Simulation summary

Q: What does r2SCAN+rVV10 give for the reaction O-Sc(C5H5)2* + H2O → O-Sc(C5H5)(OH)* + CpH (co-reactant's ligand exchange; following O-H* + ScCp3 → O-Sc(C5H5)2* + CpH; the grafted Sc is bonded to one O and one OH of the surface) on α-cristobalite SiO2(101) with 4.9 single silanols per nm² (1.63 nm² cell)?
A: The zero-point correction to the activation barrier (from the adsorbed state) is -0.16 eV, the zero-point correction to the transition-state energy (relative to the separated reactants) is -0.07 eV and the zero-point correction to the reaction energy (from the separated reactants to the separated products) is 0.00 eV.

Task: estimate the r2SCAN+rVV10 result for the etch step (*Ge)SiH2(OH) + HF(g) → *GeH + SiH2F(OH)(g) (HF breaking the last Si-Ge back bond) on H-terminated Ge(111) (one H per surface Ge atom) (supercell cross-section 1.25 nm²).
Answer: zero-point correction to the activation barrier (from the adsorbed state) -0.12 eV, zero-point correction to the transition-state energy (relative to the separated reactants) -0.03 eV, zero-point correction to the adsorption energy before reaction 0.08 eV and zero-point correction to the reaction energy (from the separated reactants to the separated products) 0.01 eV